Calculated properties

formula	system	theory	remark	result
gaseous SnH2Me	name: dihydrido(methyl)tin	G0W0@ωB97X-D3(BJ)//ωB97X-D3(BJ)	not checked against measurements	E_B of occupied level 7 (numbered from the HOMO, degenerate levels grouped) 15.7 eV; E_B of occupied level 8 (numbered from the HOMO, degenerate levels grouped) 16.3 eV; E_B of occupied level 9 (numbered from the HOMO, degenerate levels grouped) 22.4 eV
gaseous MoCl4(NEtMe)	name: tetrachloro(ethylmethylamido)molybdenum	G0W0@ωB97X-D3(BJ)//ωB97X-D3(BJ)	not checked against measurements	E_B of occupied level 7 (numbered from the HOMO, degenerate levels grouped) 11.8 eV; E_B of occupied level 8 (numbered from the HOMO, degenerate levels grouped) 12.0 eV; E_B of occupied level 9 (numbered from the HOMO, degenerate levels grouped) 12.8 eV; E_B of occupied level 10 (numbered from the HOMO, degenerate levels grouped) 13.1 eV; E_B of occupied level 11 (numbered from the HOMO, degenerate levels grouped) 13.3 eV; E_B of occupied level 12 (numbered from the HOMO, degenerate levels grouped) 13.6 eV
gaseous Fe(CO)4(NCMe)	name: (acetonitrile)tetracarbonyliron	G0W0@ωB97X-D3(BJ)//ωB97X-D3(BJ)	not checked against measurements	E_B of occupied level 7 (numbered from the HOMO, degenerate levels grouped) 15.6 eV; E_B of occupied level 8 (numbered from the HOMO, degenerate levels grouped) 16.7 eV; E_B of occupied level 9 (numbered from the HOMO, degenerate levels grouped) 16.9 eV; E_B of occupied level 10 (numbered from the HOMO, degenerate levels grouped) 18.2 eV; E_B of occupied level 11 (numbered from the HOMO, degenerate levels grouped) 18.3 eV; E_B of occupied level 12 (numbered from the HOMO, degenerate levels grouped) 19.1 eV
gaseous AlH(OSiMe3)	name: hydrido(trimethylsiloxo)aluminium	G0W0@ωB97X-D3(BJ)//ωB97X-D3(BJ)	not checked against measurements	E_B of occupied level 7 (numbered from the HOMO, degenerate levels grouped) 13.6 eV; E_B of occupied level 8 (numbered from the HOMO, degenerate levels grouped) 14.0 eV; E_B of occupied level 9 (numbered from the HOMO, degenerate levels grouped) 14.4 eV; E_B of occupied level 10 (numbered from the HOMO, degenerate levels grouped) 14.7 eV; E_B of occupied level 11 (numbered from the HOMO, degenerate levels grouped) 17.1 eV; E_B of occupied level 12 (numbered from the HOMO, degenerate levels grouped) 22.1 eV